DFT results

Calculations on monoclinic Mo2TiN3 (P2/m) (in the Zr2TiN3 lattice) with PBEsol yield a calculated band gap Eg of 0.0 eV. With HSE06@PBE, we obtain for trigonal ordered Mg0.5Cd0.5Se (P3m1) a calculated band gap Eg of 2.1 eV.